Ca2Pt2Ga [C2/c, monoclinic] was studied in DFT-r2SCAN, where its C46 equals 3.5 GPa.
W3B2 [Immm, orthorhombic] was studied in DFT-r2SCAN (remark: elastically unstable), where its C44 equals -32.4 GPa, its C55 equals 219 GPa and its C66 equals 274 GPa.
Within DFT-r2SCAN, Sc5Ru [C2/m, monoclinic] is found to have a C11 of 118 GPa, a C12 of 37.8 GPa, a C13 of 39.5 GPa, a C22 of 158 GPa, a C23 of 43.2 GPa and a C33 of 97.8 GPa.
Within DFT-r2SCAN, MnU2N3 [Immm, orthorhombic] is found to have a C11 of 291 GPa, a C12 of 82.2 GPa, a C13 of 113 GPa, a C22 of 446 GPa, a C23 of 96.9 GPa and a C33 of 444 GPa.
Ti3Cu4In2 [P-3m1, trigonal] was studied in DFT-r2SCAN, where its C11 equals 223 GPa, its C12 equals 87.8 GPa, its C13 equals 64.6 GPa, its C33 equals 241 GPa, its C44 equals 49.7 GPa and its C14 equals -28.0 GPa.
Within r2SCAN+rVV10, MnPSe3 [R-3, rhombohedral] is found to have a C11 of 95.5 GPa, a C12 of 29.5 GPa, a C13 of 8.6 GPa, a C33 of 30.3 GPa, a C44 of 8.9 GPa and a C14 of -0.2 GPa.
Within DFT-r2SCAN, Fe5Rh3 [Cmmm, orthorhombic] is found to have a C11 of 322 GPa, a C12 of 154 GPa, a C13 of 155 GPa, a C22 of 363 GPa, a C23 of 114 GPa and a C33 of 360 GPa.
Zr3BS2 [C2/m, monoclinic] was studied in DFT-r2SCAN, where its C46 equals 31.6 GPa.
Cs2GeP4O13 [P-1, triclinic] was studied in DFT-r2SCAN, where its C45 equals -2.0 GPa, its C46 equals -0.9 GPa and its C56 equals 8.1 GPa.
Within DFT-r2SCAN, Y7In3N2 [Cmmm, orthorhombic] is found to have a C11 of 159 GPa, a C12 of 39.1 GPa, a C13 of 42.3 GPa, a C22 of 123 GPa, a C23 of 41.9 GPa and a C33 of 175 GPa.
InSnSe3 [P-31m, trigonal] was studied in r2SCAN+rVV10, where its C11 equals 92.0 GPa, its C12 equals 32.1 GPa, its C13 equals 10.0 GPa, its C33 equals 30.3 GPa, its C44 equals 3.0 GPa and its C15 equals 2.4 GPa.
MnCu6Al [P-6m2, hexagonal] was studied in DFT-r2SCAN, where its C11 equals 219 GPa, its C12 equals 136 GPa, its C13 equals 79.2 GPa, its C33 equals 275 GPa and its C44 equals 42.7 GPa.